rhombohedral Hf$_3$NbZn$_8$ [#160] | r2SCAN | PDOS(E$_F$) of hafnium 5d orbitals per eV per atom of Hf: 0.90 | PDOS(E$_F$) of niobium 4d orbitals per eV per atom of Nb: 1.35 | PDOS(E$_F$) of zinc 3d orbitals per eV per atom of Zn: 0.015
Mn2Rh3Ir2 [C2/m] | r2SCAN | PDOS(E$_F$) of manganese 3d orbitals per eV per atom of Mn: 0.42 | PDOS(E$_F$) of rhodium 4d orbitals per eV per atom of Rh: 0.92 | PDOS(E$_F$) of iridium 5d orbitals per eV per atom of Ir: 0.86
orthorhombic Ti$_3$SbN [#63] | r2SCAN | PDOS(E$_F$) of titanium 3d orbitals per eV per atom of Ti: 1.10 | PDOS(E$_F$) of antimony 5s orbitals per eV per atom of Sb: 0.019 | PDOS(E$_F$) of antimony 5p orbitals per eV per atom of Sb: 0.19 | PDOS(E$_F$) of nitrogen 2p orbitals per eV per atom of N: 0.056
monoclinic Sr$_2$PdGe$_2$ [#12] | r2SCAN | PDOS(E$_F$) of strontium 4d orbitals per eV per atom of Sr: 0.35 | PDOS(E$_F$) of palladium 4d orbitals per eV per atom of Pd: 0.26 | PDOS(E$_F$) of germanium 4s orbitals per eV per atom of Ge: 0.017 | PDOS(E$_F$) of germanium 4p orbitals per eV per atom of Ge: 0.66